Computed values

When Li2SrSiSe4 (space group I-42m) is calculated with r2SCAN, the electrons per atom (filled shells, Si 3p) is 2.3, the electrons per atom (filled shells, Se 4p) is 5.0 and the band centre from the valence band top (filled shells, Se 4p) is -2.07 eV.

When La6Ni2Al (space group Immm) is calculated with r2SCAN, the electrons per atom (filled shells, La 5d) is 2.3, the band centre from the Fermi level (filled shells, La 5d) is -1.52 eV, the electrons per atom (filled shells, La 4f) is 0.2, the band centre from the Fermi level (filled shells, La 4f) is -1.36 eV, the electrons per atom (filled shells, Ni 3d) is 8.8 and the band centre from the Fermi level (filled shells, Ni 3d) is -2.28 eV.

When ordered SrIn3.5Ga0.5 (space group P-4m2) is calculated with r2SCAN, the electrons per atom (filled shells, Ga 4p) is 2.1 and the band centre from the Fermi level (filled shells, Ga 4p) is -3.07 eV.

We ran r2SCAN on KGd2NbO6 (space group C2/m) and found that its electrons per atom (filled shells, K 3p) is 5.9, its band centre from the valence band top (filled shells, K 3p) is -12.00 eV, its electrons per atom (filled shells, Gd 5d) is 1.2, its band centre from the valence band top (filled shells, Gd 5d) is -2.53 eV, its electrons per atom (filled shells, Gd 4f) is 7.1 and its band centre from the valence band top (filled shells, Gd 4f) is -2.25 eV.

When MgCu6Si2 (space group P4/mmm) is calculated with r2SCAN, the electrons per atom (filled shells, Cu 3d) is 9.8, the band centre from the Fermi level (filled shells, Cu 3d) is -3.39 eV, the electrons per atom (filled shells, Si 3p) is 3.6 and the band centre from the Fermi level (filled shells, Si 3p) is -3.95 eV.

We ran r2SCAN on MnCoAs2 (space group P-3m1) and found that its electrons per atom (filled shells, Mn 3d) is 5.5, its band centre from the Fermi level (filled shells, Mn 3d) is -3.28 eV, its electrons per atom (filled shells, Co 3d) is 7.9, its band centre from the Fermi level (filled shells, Co 3d) is -2.07 eV, its electrons per atom (filled shells, As 4s) is 1.7 and its band centre from the Fermi level (filled shells, As 4s) is -11.57 eV.

When La2PdRhO6 (space group C2/m) is calculated with r2SCAN, the electrons per atom (filled shells, Rh 4d) is 7.0, the band centre from the valence band top (filled shells, Rh 4d) is -3.06 eV, the electrons per atom (filled shells, O 2p) is 4.8 and the band centre from the valence band top (filled shells, O 2p) is -3.23 eV.

We ran r2SCAN+rVV10 on C10H18OS4 (space group P21) and found that its electrons per atom (filled shells, C 2p) is 3.0, its band centre from the valence band top (filled shells, C 2p) is -5.57 eV, its electrons per atom (filled shells, H 1s) is 0.7, its band centre from the valence band top (filled shells, H 1s) is -5.66 eV, its electrons per atom (filled shells, O 2p) is 4.6 and its band centre from the valence band top (filled shells, O 2p) is -4.34 eV.

When chalcopyrite AgGaSe2 (space group I-42d) is calculated with r2SCAN+rVV10, the electrons per atom (filled shells, Ag 4d) is 9.8, the band centre from the valence band top (filled shells, Ag 4d) is -3.29 eV, the electrons per atom (filled shells, Ga 4s) is 1.0, the band centre from the valence band top (filled shells, Ga 4s) is -7.64 eV, the electrons per atom (filled shells, Ga 4p) is 1.7 and the electrons per atom (filled shells, Se 4p) is 4.6.

When Zr2NiIr2CuAl2 (space group P-4m2) is calculated with r2SCAN, the electrons per atom (filled shells, Cu 3d) is 9.7, the band centre from the Fermi level (filled shells, Cu 3d) is -3.45 eV, the electrons per atom (filled shells, Al 3p) is 2.5 and the band centre from the Fermi level (filled shells, Al 3p) is -3.62 eV.

When FeAl2O4 (space group P1) is calculated with r2SCAN+U, the electrons per atom (filled shells, Fe 3d) is 6.2, the band centre from the valence band top (filled shells, Fe 3d) is -3.72 eV, the electrons per atom (filled shells, Al 3p) is 0.7, the band centre from the valence band top (filled shells, Al 3p) is -6.25 eV, the electrons per atom (filled shells, O 2p) is 5.2 and the band centre from the valence band top (filled shells, O 2p) is -5.21 eV.

We ran r2SCAN on Cr3Ir5 (space group I4/mmm) and found that its electrons per atom (filled shells, Cr 3d) is 5.0, its band centre from the Fermi level (filled shells, Cr 3d) is -2.14 eV, its electrons per atom (filled shells, Ir 5d) is 7.9 and its band centre from the Fermi level (filled shells, Ir 5d) is -3.53 eV.

We ran r2SCAN+rVV10 on C6H12CaN4O9S2 (space group P-1) and found that its electrons per atom (filled shells, C 2p) is 2.8, its band centre from the valence band top (filled shells, C 2p) is -4.39 eV, its electrons per atom (filled shells, O 2p) is 4.9, its band centre from the valence band top (filled shells, O 2p) is -3.15 eV, its electrons per atom (filled shells, N 2p) is 3.4 and its band centre from the valence band top (filled shells, N 2p) is -4.43 eV.

We ran r2SCAN on Ba3Pa2As2O5 (space group I4/mmm) and found that its electrons per atom (filled shells, Ba 5p) is 5.9, its band centre from the valence band top (filled shells, Ba 5p) is -13.17 eV, its electrons per atom (filled shells, Pa 6d) is 1.8, its band centre from the valence band top (filled shells, Pa 6d) is -4.88 eV, its electrons per atom (filled shells, Pa 5f) is 1.5 and its band centre from the valence band top (filled shells, Pa 5f) is -3.51 eV.

We ran r2SCAN on CaCo3B2 (space group P6/mmm) and found that its electrons per atom (filled shells, Co 3d) is 7.9, its band centre from the Fermi level (filled shells, Co 3d) is -2.04 eV, its electrons per atom (filled shells, B 2p) is 2.7 and its band centre from the Fermi level (filled shells, B 2p) is -4.05 eV.

We ran r2SCAN on YScCuAl (space group F-43m) and found that its electrons per atom (filled shells, Y 4d) is 2.3, its band centre from the Fermi level (filled shells, Y 4d) is -2.06 eV, its electrons per atom (filled shells, Sc 3d) is 1.7, its band centre from the Fermi level (filled shells, Sc 3d) is -1.66 eV, its electrons per atom (filled shells, Cu 3d) is 9.7 and its band centre from the Fermi level (filled shells, Cu 3d) is -2.96 eV.

When Na2CeS3 (space group C2/m) is calculated with r2SCAN, the electrons per atom (filled shells, Ce 5d) is 2.2, the electrons per atom (filled shells, Ce 4f) is 1.0, the band centre from the valence band top (filled shells, Ce 4f) is -0.41 eV, the electrons per atom (filled shells, S 3p) is 4.8 and the band centre from the valence band top (filled shells, S 3p) is -1.01 eV.

When ZrAlSi (space group Cmcm) is calculated with r2SCAN, the electrons per atom (filled shells, Zr 4d) is 3.3, the band centre from the Fermi level (filled shells, Zr 4d) is -2.57 eV, the electrons per atom (filled shells, Al 3p) is 2.1, the band centre from the Fermi level (filled shells, Al 3p) is -4.85 eV, the electrons per atom (filled shells, Si 3p) is 3.0 and the band centre from the Fermi level (filled shells, Si 3p) is -3.85 eV.

We ran r2SCAN on CaTi2F10 (space group C2) and found that its electrons per atom (filled shells, Ti 3d) is 1.7, its band centre from the valence band top (filled shells, Ti 3d) is -2.66 eV, its electrons per atom (filled shells, F 2p) is 5.5 and its band centre from the valence band top (filled shells, F 2p) is -1.54 eV.

When C10H10Br6CuN2 (space group P-1) is calculated with r2SCAN+rVV10, the electrons per atom (filled shells, C 2p) is 2.6, the band centre from the valence band top (filled shells, C 2p) is -5.60 eV, the electrons per atom (filled shells, Br 4p) is 5.4 and the band centre from the valence band top (filled shells, Br 4p) is -1.70 eV.

We ran r2SCAN on La2RhAu3Sn4 (space group P-4m2) and found that its electrons per atom (filled shells, Au 5d) is 9.6, its band centre from the Fermi level (filled shells, Au 5d) is -5.34 eV, its electrons per atom (filled shells, Sn 5s) is 1.5, its band centre from the Fermi level (filled shells, Sn 5s) is -7.72 eV, its electrons per atom (filled shells, Sn 5p) is 2.8 and its band centre from the Fermi level (filled shells, Sn 5p) is -3.29 eV.

When Sc2VGaN (space group P4/mmm) is calculated with r2SCAN, the electrons per atom (filled shells, Sc 3d) is 1.8, the band centre from the Fermi level (filled shells, Sc 3d) is -2.38 eV, the electrons per atom (filled shells, V 3d) is 3.7, the band centre from the Fermi level (filled shells, V 3d) is -1.55 eV, the electrons per atom (filled shells, Ga 4s) is 1.2 and the band centre from the Fermi level (filled shells, Ga 4s) is -6.69 eV.

We ran r2SCAN on Eu3GaO6 (space group Cmc21) and found that its electrons per atom (filled shells, Eu 5d) is 1.1, its band centre from the valence band top (filled shells, Eu 5d) is -2.95 eV, its electrons per atom (filled shells, Eu 4f) is 6.2, its band centre from the valence band top (filled shells, Eu 4f) is -1.07 eV, its electrons per atom (filled shells, Ga 4s) is 0.5 and its band centre from the valence band top (filled shells, Ga 4s) is -5.76 eV.

When La2Cu2Si3 (space group Cmcm) is calculated with r2SCAN, the electrons per atom (filled shells, La 5d) is 2.4, the band centre from the Fermi level (filled shells, La 5d) is -2.75 eV, the electrons per atom (filled shells, La 4f) is 0.2, the band centre from the Fermi level (filled shells, La 4f) is -2.08 eV, the electrons per atom (filled shells, Cu 3d) is 9.7 and the band centre from the Fermi level (filled shells, Cu 3d) is -3.27 eV.